Crystal & System & Functional & Isotropic on-site force constant of Ta [eV/Å²] \\
\hline
Si & interstitial Ta atom (Ta_i), defect charge +2, spin magnetic moment 3 μB & DFT-HSE06 & 15.9 \\